Q: What does transition-state theory with Eckart tunneling on ωB97M-V//ωB97X-D3(BJ) give for the gas-phase silylation Sc(N(CH3)2)3 + Si2H6 → Sc(N(CH3)2)2(SiH3) + SiH3N(CH3)2 (remark: not checked against measurements; overstated, as the saddle lies below the reactants)?
A: The log10 of the reaction probability per collision (100 °C, high-pressure limit) is -5.1, the log10 of the reaction probability per collision (200 °C, high-pressure limit) is -5.3, the log10 of the reaction probability per collision (300 °C, high-pressure limit) is -5.5 and the log10 of the reaction probability per collision (400 °C, high-pressure limit) is -5.5.

Task: estimate the transition-state theory with Eckart tunneling on ωB97M-V//ωB97X-D3(BJ) result for the gas-phase ligand exchange MoBr4 + SiH2I2 → MoBr3I + SiH2BrI (remark: not checked against measurements).
Answer: log10 of the reaction probability per collision (100 °C, high-pressure limit) -15.6, log10 of the reaction probability per collision (200 °C, high-pressure limit) -13.4, log10 of the reaction probability per collision (300 °C, high-pressure limit) -12.0 and log10 of the reaction probability per collision (400 °C, high-pressure limit) -11.0

Q: What does transition-state theory with Eckart tunneling on ωB97M-V//ωB97X-D3(BJ) give for the ligand-exchange reaction (COD)Pt(CH3)2 + Al(CH3)2Cl → (COD)Pt(CH3)Cl + Al(CH3)3 in the gas phase (cod: 1,5-cyclooctadiene) (remark: not checked against measurements; part of the path wasn't followed, so the barrier may be higher; overstated, as the saddle lies below the reactants)?
A: The log10 of the reaction probability per collision (100 °C, high-pressure limit) is -7.3, the log10 of the reaction probability per collision (200 °C, high-pressure limit) is -6.8, the log10 of the reaction probability per collision (300 °C, high-pressure limit) is -6.8 and the log10 of the reaction probability per collision (400 °C, high-pressure limit) is -6.7.

Task: estimate the transition-state theory with Eckart tunneling on ωB97M-V//ωB97X-D3(BJ) result for the gas-phase protolysis Pt(CH3)3Cp + HBr → Pt(CH3)2CpBr + CH4 (remark: this method missed its lab check on rates).
Answer: log10 of the reaction probability per collision (100 °C, high-pressure limit) -18.9, log10 of the reaction probability per collision (200 °C, high-pressure limit) -16.0, log10 of the reaction probability per collision (300 °C, high-pressure limit) -14.0 and log10 of the reaction probability per collision (400 °C, high-pressure limit) -12.6

Task: estimate the transition-state theory with Eckart tunneling on ωB97M-V//ωB97X-D3(BJ) result for the gas-phase ligand exchange Pt(CH3)2(cod) + GeH4 → PtH(CH3)(cod) + GeH3CH3 (cod: 1,5-cyclooctadiene) (remark: not checked against measurements).
Answer: log10 of the reaction probability per collision (100 °C, high-pressure limit) -21.8, log10 of the reaction probability per collision (200 °C, high-pressure limit) -18.2, log10 of the reaction probability per collision (300 °C, high-pressure limit) -15.9 and log10 of the reaction probability per collision (400 °C, high-pressure limit) -14.3

Task: estimate the transition-state theory with Eckart tunneling on ωB97M-V//ωB97X-D3(BJ) result for the gas-phase silylation W((CH3)3CN)2(N(CH3)2)2 + SiH4 → W((CH3)3CN)2(N(CH3)2)(SiH3) + HN(CH3)2 (remark: not checked against measurements).
Answer: log10 of the reaction probability per collision (100 °C, high-pressure limit) -23.8, log10 of the reaction probability per collision (200 °C, high-pressure limit) -19.7, log10 of the reaction probability per collision (300 °C, high-pressure limit) -16.9 and log10 of the reaction probability per collision (400 °C, high-pressure limit) -15.0

Q: What does transition-state theory with Eckart tunneling on ωB97M-V//ωB97X-D3(BJ) give for the gas-phase oxidative addition Ru(CO)3 + GeH4 → RuH(GeH3)(CO)3 (remark: this method missed its lab check on rates; in ωB97M-V at 300 °C it's limited by collisions, so only an upper bound; overstated, as the saddle lies below the reactants; may be far slower at low pressure)?
A: The log10 of the reaction probability per collision (100 °C, high-pressure limit) is 0.0, the log10 of the reaction probability per collision (200 °C, high-pressure limit) is 0.0, the log10 of the reaction probability per collision (300 °C, high-pressure limit) is 0.0 and the log10 of the reaction probability per collision (400 °C, high-pressure limit) is 0.0.

Q: What does transition-state theory with Eckart tunneling on ωB97M-V//ωB97X-D3(BJ) give for the gas-phase abstraction Cu(P(CH3)3)Cp + H → Cu(P(CH2)(CH3)2)Cp + H2 (remark: not checked against measurements)?
A: The log10 of the reaction probability per collision (100 °C, high-pressure limit) is -6.8, the log10 of the reaction probability per collision (200 °C, high-pressure limit) is -5.9, the log10 of the reaction probability per collision (300 °C, high-pressure limit) is -5.2 and the log10 of the reaction probability per collision (400 °C, high-pressure limit) is -4.7.

Task: estimate the transition-state theory with Eckart tunneling on ωB97M-V//ωB97X-D3(BJ) result for the gas-phase ligand-exchange reaction BBr3 + Al(CH3)2Cl → BBr2Cl + Al(CH3)2Br (remark: not checked against measurements; overstated, as the saddle lies below the reactants).
Answer: log10 of the reaction probability per collision (100 °C, high-pressure limit) -2.9, log10 of the reaction probability per collision (200 °C, high-pressure limit) -3.5, log10 of the reaction probability per collision (300 °C, high-pressure limit) -3.9 and log10 of the reaction probability per collision (400 °C, high-pressure limit) -4.1

Task: estimate the transition-state theory with Eckart tunneling on ωB97M-V//ωB97X-D3(BJ) result for the gas-phase reaction Mo(MeCp)(CO)(NO) + Si(NH2)(OSiH3)3 → MoH(NHSi(OSiH3)3)(MeCp)(CO)(NO) (second reactant: a molecular model of an amino group on oxide; surface modeled: silicon oxynitride) (remark: not checked against measurements; overstated, as the saddle lies below the reactants; the pair may be trapped as a complex).
Answer: log10 of the reaction probability per collision (100 °C, high-pressure limit) -6.6, log10 of the reaction probability per collision (200 °C, high-pressure limit) -7.0, log10 of the reaction probability per collision (300 °C, high-pressure limit) -7.2 and log10 of the reaction probability per collision (400 °C, high-pressure limit) -7.4

Task: estimate the transition-state theory with Eckart tunneling on ωB97M-V//ωB97X-D3(BJ) result for the gas-phase protolysis InH(CH3)2 + H2 → InH2(CH3) + CH4 (remark: this method missed its lab check on rates).
Answer: log10 of the reaction probability per collision (100 °C, high-pressure limit) -22.7, log10 of the reaction probability per collision (200 °C, high-pressure limit) -18.8, log10 of the reaction probability per collision (300 °C, high-pressure limit) -16.2 and log10 of the reaction probability per collision (400 °C, high-pressure limit) -14.3

Task: estimate the transition-state theory with Eckart tunneling on ωB97M-V//ωB97X-D3(BJ) result for the gas-phase abstraction Rh(MeCp)(chd) + NH2 → Rh(cyclo[C(CH2)CHCHCHCH])(chd) + NH3 (chd: 1,3-cyclohexadiene) (remark: not checked against measurements).
Answer: log10 of the reaction probability per collision (100 °C, high-pressure limit) -7.6, log10 of the reaction probability per collision (200 °C, high-pressure limit) -7.1, log10 of the reaction probability per collision (300 °C, high-pressure limit) -6.7 and log10 of the reaction probability per collision (400 °C, high-pressure limit) -6.4

Q: What does transition-state theory with Eckart tunneling on ωB97M-V//ωB97X-D3(BJ) (ωB97X-V for some structures) give for the silylation channel of the gas-phase WOF4 + SiH2Cl2 reaction leading to WO(SiHCl2)F3 + HF (remark: not checked against measurements)?
A: The log10 of the reaction probability per collision (100 °C, high-pressure limit) is -33.4, the log10 of the reaction probability per collision (200 °C, high-pressure limit) is -27.4, the log10 of the reaction probability per collision (300 °C, high-pressure limit) is -23.5 and the log10 of the reaction probability per collision (400 °C, high-pressure limit) is -20.7.

Q: What does transition-state theory with Eckart tunneling on ωB97M-V//ωB97X-D3(BJ) give for the gas-phase reaction Mo(CO)5 + SiH(OSiH3)3 → MoH(Si(OSiH3)3)(CO)5 (second reactant: a molecular model of a hydride; surface modeled: silica) (remark: not checked against measurements; in ωB97M-V at 300 °C it's limited by collisions, so only an upper bound; a lower saddle may exist; part of the path wasn't followed, so the barrier may be higher; overstated, as the saddle lies below the reactants)?
A: The log10 of the reaction probability per collision (100 °C, high-pressure limit) is 0.0, the log10 of the reaction probability per collision (200 °C, high-pressure limit) is 0.0, the log10 of the reaction probability per collision (300 °C, high-pressure limit) is 0.0 and the log10 of the reaction probability per collision (400 °C, high-pressure limit) is -0.3.

Task: estimate the transition-state theory with Eckart tunneling on ωB97M-V//ωB97X-D3(BJ) result for the gas-phase abstraction Ir(acac)3 + H → Ir(CH3C(O)CHC(CH2)O)(acac)2 + H2 (acac: acetylacetonate) (remark: not checked against measurements).
Answer: log10 of the reaction probability per collision (100 °C, high-pressure limit) -5.7, log10 of the reaction probability per collision (200 °C, high-pressure limit) -4.9, log10 of the reaction probability per collision (300 °C, high-pressure limit) -4.4 and log10 of the reaction probability per collision (400 °C, high-pressure limit) -4.0

Task: estimate the transition-state theory with Eckart tunneling on ωB97M-V//ωB97X-D3(BJ) result for the gas-phase formation of SiHClI2 and HCl from SiHCl2I and HI by protonolysis (remark: this method missed its lab check on rates).
Answer: log10 of the reaction probability per collision (100 °C, high-pressure limit) -27.5, log10 of the reaction probability per collision (200 °C, high-pressure limit) -22.5, log10 of the reaction probability per collision (300 °C, high-pressure limit) -19.2 and log10 of the reaction probability per collision (400 °C, high-pressure limit) -16.9

Q: What does transition-state theory with Eckart tunneling on ωB97M-V//ωB97X-D3(BJ) give for the gas-phase ligand exchange Ir(acac)(cod) + AlI3 → Ir(cod)I + Al(acac)I2 (acac: acetylacetonate, cod: 1,5-cyclooctadiene) (remark: not checked against measurements; overstated, as the saddle lies below the reactants; the pair may be trapped as a complex)?
A: The log10 of the reaction probability per collision (100 °C, high-pressure limit) is 0.0, the log10 of the reaction probability per collision (200 °C, high-pressure limit) is -0.1, the log10 of the reaction probability per collision (300 °C, high-pressure limit) is -0.8 and the log10 of the reaction probability per collision (400 °C, high-pressure limit) is -1.7.

Q: What does transition-state theory with Eckart tunneling on ωB97M-V//ωB97X-D3(BJ) give for the gas-phase protolysis Pt(MeCp)(CH3)I2 + HI → Pt(MeCp)I3 + CH4 (remark: this method missed its lab check on rates)?
A: The log10 of the reaction probability per collision (100 °C, high-pressure limit) is -23.7, the log10 of the reaction probability per collision (200 °C, high-pressure limit) is -19.7, the log10 of the reaction probability per collision (300 °C, high-pressure limit) is -17.0 and the log10 of the reaction probability per collision (400 °C, high-pressure limit) is -15.2.

Task: estimate the transition-state theory with Eckart tunneling on ωB97M-V//ωB97X-D3(BJ) result for the gas-phase protolysis Pt(CH3)3Cp + PH3 → Pt(CH3)2(PH2)Cp + CH4 (remark: this method missed its lab check on rates).
Answer: log10 of the reaction probability per collision (100 °C, high-pressure limit) -29.6, log10 of the reaction probability per collision (200 °C, high-pressure limit) -24.4, log10 of the reaction probability per collision (300 °C, high-pressure limit) -20.9 and log10 of the reaction probability per collision (400 °C, high-pressure limit) -18.4

Q: What does transition-state theory with Eckart tunneling on ωB97M-V//ωB97X-D3(BJ) give for the abstraction reaction O + Ir(Me-amd)(CO)2 → OH + Ir(CH3NC(CH3)NCH2)(CO)2 (gas phase) (Me-amd: N,N'-dimethylacetamidinate) (remark: not checked against measurements; in ωB97M-V at 300 °C it's limited by collisions, so only an upper bound; overstated, as the saddle lies below the reactants; the pair may be trapped as a complex)?
A: The log10 of the reaction probability per collision (100 °C, high-pressure limit) is 0.0, the log10 of the reaction probability per collision (200 °C, high-pressure limit) is 0.0, the log10 of the reaction probability per collision (300 °C, high-pressure limit) is -0.1 and the log10 of the reaction probability per collision (400 °C, high-pressure limit) is -0.4.

Task: estimate the transition-state theory with Eckart tunneling on ωB97M-V//ωB97X-D3(BJ) result for the gas-phase abstraction Ni(Me-amd)2 + CH3 → Ni(CH3NC(CH2)NCH3)(Me-amd) + CH4 (Me-amd: N,N'-dimethylacetamidinate) (remark: not checked against measurements).
Answer: log10 of the reaction probability per collision (100 °C, high-pressure limit) -9.2, log10 of the reaction probability per collision (200 °C, high-pressure limit) -8.3, log10 of the reaction probability per collision (300 °C, high-pressure limit) -7.6 and log10 of the reaction probability per collision (400 °C, high-pressure limit) -7.1

Q: What does transition-state theory with Eckart tunneling on ωB97M-V//ωB97X-D3(BJ) give for the gas-phase formation of Ti(CH3)(OOH)Cl2 and HCl from Ti(CH3)Cl3 and H2O2 by protonolysis (remark: this method missed its lab check on rates)?
A: The log10 of the reaction probability per collision (100 °C, high-pressure limit) is -8.8, the log10 of the reaction probability per collision (200 °C, high-pressure limit) is -8.1, the log10 of the reaction probability per collision (300 °C, high-pressure limit) is -7.6 and the log10 of the reaction probability per collision (400 °C, high-pressure limit) is -7.3.

Q: What does transition-state theory with Eckart tunneling on ωB97M-V//ωB97X-D3(BJ) give for the gas-phase ligand exchange Ru(MeCp)2 + AlCl3 → Ru(MeCp)Cl + Al(MeCp)Cl2 (remark: not checked against measurements; in ωB97M-V at 300 °C it's limited by the products' separation, so only an upper bound)?
A: The log10 of the reaction probability per collision (100 °C, high-pressure limit) is -31.4, the log10 of the reaction probability per collision (200 °C, high-pressure limit) is -24.3, the log10 of the reaction probability per collision (300 °C, high-pressure limit) is -19.8 and the log10 of the reaction probability per collision (400 °C, high-pressure limit) is -16.5.

Q: What does transition-state theory with Eckart tunneling on ωB97M-V//ωB97X-D3(BJ) give for the gas-phase ligand-exchange reaction InH2Cl + SiH4 → InH3 + SiH3Cl (remark: not checked against measurements)?
A: The log10 of the reaction probability per collision (100 °C, high-pressure limit) is -14.8, the log10 of the reaction probability per collision (200 °C, high-pressure limit) is -12.4, the log10 of the reaction probability per collision (300 °C, high-pressure limit) is -10.8 and the log10 of the reaction probability per collision (400 °C, high-pressure limit) is -9.6.